Computed values

CeCl6HgK (P-31c) was studied in r2SCAN+rVV10, where its field gradient Vzz (Hg) equals -1.03 ×10²¹ V/m² and its field gradient's asymmetry (Hg) equals 0.00.
Within r2SCAN with HSE06 band edges, Ca(Mo) in scheelite-type CaMoO4 (in the growth that favours it most) is found to have a formation energy with Fermi level at valence band top (charge +4) of 0.08 eV, a formation energy with Fermi level at valence band top (charge +3) of 0.42 eV and a formation energy with Fermi level at valence band top (charge +2) of 1.83 eV.
Within r²SCAN, Nb2MoB6 (P6/mmm) is found to have a universal anisotropy index of 0.33.
Within r2SCAN with HSE06 band edges, H(i) in B3 OZn (in the growth that favours it most) is found to have a formation energy with Fermi level in mid gap of 0.47 eV.
Within r2SCAN+rVV10, Pnma SrCaGe(001) on P3221 SiO2(10-10) is found to have a shortest distance across of 2.24 Å.
A vanadium substitutional on zinc in double perovskite La2O6TiZn was studied in r2SCAN with HSE06 band edges (remark: further charges may be stable), where its zero phonon line (electron capture at charge +3) equals 2.62 eV, its relaxation energy (electron capture at charge +3) equals 0.81 eV, its mean phonon energy (electron capture at charge +3) equals 71 meV, its lower bound on the Huang Rhys factor (electron capture at charge +3) equals 11.4, its classical barrier to nonradiative capture (electron capture at charge +3) equals 1.01 eV and its emission peak if radiative (electron capture at charge +3) equals 1.81 eV.
Within r²SCAN, C3GdNa3O9 (Ama2) is found to have a rms displacement along one axis at 298 K (Na) of 0.122 Å, a rms displacement along one axis at 298 K (Gd) of 0.075 Å, a rms displacement along one axis at 298 K (C) of 0.094 Å and a rms displacement along one axis at 298 K (O) of 0.117 Å.
Cl(O) in CaIn2O4 (Fd-3m) (in the growth that favours it most) was studied in r2SCAN with HSE06 band edges, where its formation energy with Fermi level in mid gap equals -0.02 eV.
L21 NbNi2Sn was studied in MS2, where its formation energy equals -0.24 eV per atom.
Within r²SCAN, MoRhV2 (Cmcm) is found to have a spin wave stiffness of 877 meV Å² and an exchange stiffness of 6.1 pJ/m.
Within r²SCAN, MgNb4O10 (P1) is found to have an electron polaron mass of 1.7 m_e.
The Mössbauer signal from 193Ir nuclei in Ba2Ge4IrPt3 (P-4m2) was studied in r²SCAN, where its quadrupole splitting (Ir) equals -0.32 mm/s.
Within r²SCAN, the Mössbauer signal from 197Au nuclei in AuGe2P4Si (Fmm2) is found to have a quadrupole splitting (Au) of -0.90 mm/s, a field gradient Vzz (Au) of -7.98 ×10²¹ V/m² and a field gradient's asymmetry (Au) of 0.63.
Within r2SCAN+SOC, hole transport in Bi2Ge3S6 (C2/m) (remark: The undoped crystal's own electrons and holes change the coefficient by 10 μV/K or more up to 10¹⁸ per cm³ at 300 K, up to 10¹⁹ at 600 K and up to 10²⁰ at 900 K, and the second set's often at heavier doping and lower temperature too. Those values, of which some even have their sign reversed, hang on the gap, and on giving electrons and holes the same relaxation time. r2SCAN usually makes a gap too narrow. HSE06 gives these bands a gap of 0.38 eV) is found to have a Seebeck coefficient at 300 K (doping 1e+21 per cm³) of 19 μV/K.
Within r2SCAN+SOC, Sc2FeAu (P4/mmm) is found to have a magnetic anisotropy constant of 3.46 MJ/m³ and a magnetic anisotropy energy of 1.5 meV per magnetic atom.
Within r²SCAN, HgMgS4Sn (Imma) is found to have a field gradient Vzz (Hg) of -20.2 ×10²¹ V/m² and a field gradient's asymmetry (Hg) of 0.46.
Bi6PbTe10 (R-3m) was studied in r2SCAN+rVV10, where its highest phonon frequency equals 145 cm-1, its mean phonon frequency equals 81 cm-1, its Debye temperature of the mean phonon frequency equals 156 K, its widest phonon gap equals 0 cm-1, its zero point energy equals 15.1 meV/atom and its isochoric specific heat at 298 K equals 0.153 J/(g K).
The Mössbauer signal from 193Ir nuclei in Ba6FIr (R-3) was studied in r²SCAN, where its quadrupole splitting (Ir) equals -0.04 mm/s, its field gradient Vzz (Ir) equals -0.23 ×10²¹ V/m² and its field gradient's asymmetry (Ir) equals 0.00.
Within r2SCAN+SOC, Co2LaZn (Pmma) is found to have a magnetic anisotropy constant of 0.51 MJ/m³, a magnetic anisotropy energy of 0.11 meV per magnetic atom, a magnetic anisotropy field of 2.6 T, a magnetic hardness parameter of 1.63 and a bound on the energy product of 48 kJ/m³.
Within r2SCAN+rVV10, C20H22F6S2Sb (P-1) is found to have a nearest neighbours (C–H) of 1.08 Å, a nearest neighbours (C–C) of 1.38 Å, a nearest neighbours (C–S) of 1.70 Å and a nearest neighbours (Sb–F) of 1.89 Å.
Within HSE06, BaCdIO6 (P312) is found to have a sizes of the largest moments within atomic spheres (O) of 0.29 μB.
Within HSE06, Ba5P3 (C2/m) is found to have a computed band gap of 0.22 eV.
P63/mmc AuSn(0001) on F-43m CdSe(111)A was studied in r2SCAN+rVV10 (remark: this method failed a lab check: work of separation), where its work of separation equals 0.60 J/m².
Within r²SCAN, RbIrWO6 (Imma) is found to have a Curie Weiss temperature of -6.2 K.
Within r²SCAN, Sr4Ag3Au (Pmm2) is found to have a width of hyperbolic range of 0.00 eV.
As3Mn (Pnma) was studied in r2SCAN+SOC, where its magnetic anisotropy constant equals 0.40 MJ/m³, its magnetic anisotropy energy equals 0.21 meV per magnetic atom, its magnetic anisotropy field equals 2.0 T, its magnetic hardness parameter equals 1.41 and its bound on the energy product equals 51 kJ/m³.
Hg2InKSe4 (I222) was studied in r2SCAN+rVV10, where its quadrupole coupling size (Hg) equals 577 MHz and its highest NQR line (Hg) equals 289 MHz.
Within r2SCAN+SOC, Fe2MnSn (I4mm) is found to have a magnetic anisotropy constant of -0.91 MJ/m³ and a magnetic anisotropy energy of -0.11 meV per magnetic atom.
LiCa3PtO6 (R-3c) was studied in HSE06, where its sizes of the largest moments within atomic spheres (Pt) equals 0.43 μB and its sizes of the largest moments within atomic spheres (O) equals 0.12 μB.
Within HSE06+SOC, hole transport in F2S3SnSr2 (Pnma) is found to have a Seebeck coefficient at 900 K (doping 1e+18 per cm³) of 781 μV/K, a Seebeck coefficient at 900 K (doping 1e+19 per cm³) of 583 μV/K, a Seebeck coefficient at 900 K (doping 1e+20 per cm³) of 386 μV/K and a Seebeck coefficient at 900 K (doping 1e+21 per cm³) of 200 μV/K.
Ca4IrSb (C2/c) was studied in r²SCAN, where its quadrupole coupling size (Sb) equals 118 MHz and its highest NQR line (Sb) equals 35.4 MHz.
Within r2SCAN+SOC, Al2WO6 (P42/mnm) is found to have a undoped conductivity over relaxation time (a, 900 K) of 1.8e-05 ×10¹⁸ per Ω m s and a undoped conductivity over relaxation time (c, 900 K) of 3.3e-05 ×10¹⁸ per Ω m s.